Calculated properties

We ran DFT (r2SCAN) on YAlGe (Cmcm, No. 63) and found that its electrons per atom (filled shells, Y 4d) is 2.2, its band centre from the Fermi level (filled shells, Y 4d) is -2.36 eV, its electrons per atom (filled shells, Al 3p) is 2.0, its band centre from the Fermi level (filled shells, Al 3p) is -3.91 eV, its electrons per atom (filled shells, Ge 4s) is 1.3 and its band centre from the Fermi level (filled shells, Ge 4s) is -8.77 eV.